Computed values

When the reaction Ru(hfac)2* + O* → Ru(CF3C(O)CC(CF3)O)(hfac)* + OH* on Ru(0001) (hfac: hexafluoroacetylacetonate) is calculated with r2SCAN+rVV10//rev-vdW-DF2 (remark: the same calculation in rev-vdW-DF2 missed its lab check), the energy barrier measured from the isolated adsorbed reactants is 2.24 eV.
When the reaction CCHCH2CHCCH2CH2CO* + O* → CCHCH2CHCCHCH2CO* + OH* on Ir(111) is calculated with RPBE//rev-vdW-DF2, the energy barrier measured from the isolated adsorbed reactants is 1.41 eV.
We ran r2SCAN+rVV10//rev-vdW-DF2 on the elementary step CH2CHO* + O* → CH2CO* + OH* on Mo(110) (remark: the same calculation in rev-vdW-DF2 missed its lab check) and found that its energy barrier measured from the isolated adsorbed reactants is 1.69 eV.
When the reaction Rh(Cp)* + O* → Rh* + cyclo[CH(O)CHCHCHCH]* on Rh(111) is calculated with rev-vdW-DF2 (remark: this method missed its lab check; the saddle is only one stage's, and another may be higher; DFT didn't follow the whole path), the energy barrier measured from the isolated adsorbed reactants is 2.18 eV.
We ran rev-vdW-DF2 on the MoBr4* + Si* -> MoBr3* + SiBr* step on the Si-terminated tetragonal MoSi2(112) slab (remark: this method missed its lab check; a lower path, on which other bonds change too, may exist) and found that its energy barrier measured from the isolated adsorbed reactants is 0.94 eV.
We ran r2SCAN+rVV10//rev-vdW-DF2 on the reaction Ni(dmap)* + H* → Ni* + Hdmap* on Al/Ni-terminated NiAl(110) (Hdmap: 1-dimethylamino-2-propanol, dmap: 1-dimethylamino-2-propoxide) (remark: the same calculation in rev-vdW-DF2 missed its lab check) and found that its energy barrier measured from the isolated adsorbed reactants is 1.94 eV.
When N(CH3)2(a) + NH3(a) → HN(CH3)2(a) + NH2(a) on a W(110) surface is calculated with rev-vdW-DF2 (remark: this method missed its lab check), the energy barrier measured from the isolated adsorbed reactants is 0.75 eV.
We ran optB88-vdW//rev-vdW-DF2 on the reaction Co(CH2CHCH2)* + H* → Co* + CH3CHCH2* on Co/Si-terminated CoSi(100) (remark: the same calculation in rev-vdW-DF2 missed its lab check; the saddle is only one stage's, and another may be higher; DFT didn't follow the whole path; the saddle is mainly another motion than the bond's breaking) and found that its energy barrier measured from the isolated adsorbed reactants is 0.88 eV.